Simulation summary

formula, symmetry, case, method, remark, result
elementary step AlH(CH3)2Cl* + RuCl3* → Al(CH3)2Cl* + RuHCl3* on Al/Ru-terminated RuAl(110), -, -, rev-vdW-DF2, an earlier saddle may be higher, "breaking Al-H bond distance at the TS 2.34 Å; r(H···Ru) of the newly forming bond in the transition structure 1.94 Å; magnitude of the imaginary vibrational wavenumber at the saddle point, slab kept rigid 74 cm⁻¹; net atomic Bader charges summed over the adsorbate in the transition state -1.15 e; ZPE correction to Ea,fwd -0.01 eV"
the reaction SiHF3* → SiHF2* + F* on Si-terminated Mo5Si3(110), -, -, optB88-vdW//rev-vdW-DF2, not checked against measurements, reaction energy for separately adsorbed reactants and products -0.74 eV
zinc blende ZnSe, F-43m, "defect pair of a missing selenium atom and hydrogen in an interstitial position (v_Se–H_i), charge -1, C2v symmetry", HSE06 at r2SCAN's lattice, the cell may be too small, mean H–Zn distance over 2 neighbors of the defect H atom in a 64-site cell with one k-point 1.732 Å
fourth transition state in the aqueous cleavage of the Si-O bond of Si(OH)3-OH by water (helped by NH3), -, "3 further explicit waters, etchant at 1 mol/L, associative path; at this point: Si-O breaks", B3LYP-D4/C-PCM, -, Si-O bond distance (bond to the leaving group) 2.342 Å; imaginary frequency magnitude 158 cm⁻¹